## Nb₃Br₇ in I4/mmm
r²SCAN+D4 results
calculated E_gap: 0.27 eV

## Sn₂SrAs₂ in P3̄m1
r2SCAN results
calculated E_gap: 0.06 eV

## erbium chloride (ErCl₃) in Pnma
HSE06 results
remark: 4f levels left out
calculated E_gap: 5.50 eV

## Re₃Ag₅O₁₂ in P321
r2SCAN results
calculated E_gap: 0.86 eV

## scandium oxybromide (ScOBr) in Pmmn
an optimally tuned hybrid with spin-orbit coupling results
calculated E_gap: 6.60 eV

## Ni₆NbHf in P6̄m2
r2SCAN results
calculated E_gap: 0.00 eV

## Zr₃N₃SF in R3̄m
HSE06 results
calculated E_gap: 1.82 eV

## CeBa₃Se₇ in Imm2
r²SCAN+rVV10 results
calculated E_gap: 1.04 eV

## FeCoNiO₄ in P4₁22
r²SCAN+U results
calculated E_gap: 0.48 eV

## Hf₂CrO₅ in C2/m
PBE results
calculated E_gap: 1.00 eV

## TaTiH in P2
r2SCAN results
calculated E_gap: 0.00 eV

## MgCuTlSe₂ in I4̄m2
HSE06 results
calculated E_gap: 1.92 eV